Computed values

Q: What does rev-vdW-DF2 give for the CHCHCCH/Ru(10$\bar{1}$5) adsorption system?
A: The net Bader charge of the adsorbate is -1.00 e, the adsorption-induced work function change at a coverage of one adsorbate per 1.35 nm² is -0.26 eV and the ω$_{max}$ of the adsorbate (harmonic) is 2993 cm^-1.